| crystal | space group | theory | result |
|---|---|---|---|
| NaLi$_{3}$TiS$_{4}$ | P$\bar{4}$3m, cubic | r2SCAN | energy above hull 23 meV/atom; cohesive energy 3.98 eV/atom; density 1.77 g/cm³ |
| BaFeIrAs$_{2}$ | I$\bar{4}$m2, tetragonal | r2SCAN | plasma frequency 1.98 eV; rms Fermi velocity 2.28 ×10⁵ m/s; resistivity times mean free path 31.7 ×10⁻¹⁶ Ω m²; lowest plasma frequency 1.98 eV; highest plasma frequency 1.99 eV; resistivity times mean free path along best axis 31.3 ×10⁻¹⁶ Ω m² |
| Lu$_{3}$Ni$_{8}$Al | P6$_{3}$/mmc, hexagonal | r2SCAN | mean Bader charge (Lu) 1.51 e; mean Bader charge (Ni) -0.76 e; mean Bader charge (Al) 1.52 e |
| ordered Zr$_{0.5}$Ti$_{0.5}$Fe$_{2}$ | F$\bar{4}$3m, cubic | r2SCAN | plasma frequency 3.92 eV; rms Fermi velocity 3.48 ×10⁵ m/s; resistivity times mean free path 12.0 ×10⁻¹⁶ Ω m²; spin polarisation of current 17 % |